Computed values

| crystal | space group | method | bulk modulus [GPa] |
|---|---|---|---|
| manganese iron germanide MnFeGe | P3̄m1 | r2SCAN | 96 |
| Ni10Si3O16 | R-3m | r2SCAN+U | 208 |